clean (100) surface of silicon with p(2×2) ordering of buckled dimers, surface Si atom (bonded to 3 Si, and to Hf of the adsorbate; 0.3 Å below the adsorbate-free surface's top heavy atom) beside the adsorbed product of the step HfCp(NMe2)3 → Hf(C5H5)(NMe2)2* + NMe2*, coverage 0.85 per nm² by r2SCAN ΔSCF on r2SCAN+rVV10 geometries (remark: its lab check passed, but had no case like this; the product may have lower forms) => Si 2p3/2 binding energy (referenced to the vacuum level of the adsorbate-free surface, calibrated to one measured line) 103.99 eV, ΔBE(Si 2p3/2) vs. the substrate peak -0.25 eV, initial-state contribution to the Si 2p3/2 core-level shift relative to the substrate peak -0.23 eV, screening component of the substrate-referenced silicon 2p3/2 binding-energy shift -0.02 eV
OH-terminated α-cristobalite SiO2(101) bearing 4.9 single Si–OH groups per square nanometer, Si atom (in a molecule with no bond to the surface; bonded to 2 N and 2 C) of intact adsorbed SiMe2(NMe2)2, coverage 0.61 per nm² by PBEsol ΔSCF on r2SCAN+rVV10 geometries (remark: its lab check passed, but had no case like this) => Si 2p3/2 binding energy (referenced to the vacuum level of the adsorbate-free surface, calibrated to one measured line) 106.40 eV, ΔBE(Si 2p3/2) vs. the substrate peak -2.00 eV